Simulation summary

## PtV2Te6, As substituting for Te (next to 1 Pt and 2 V) in a sheet, 1 in 18
DFT-HSE06 results
density of electronic states g(E) within roughly 0.4 eV on either side of the Fermi level: 0.228 states/eV per atom
electron spin polarization in an energy window around EF: -1.78 %
largest atomic spin magnetic moment: 2.001 Bohr magnetons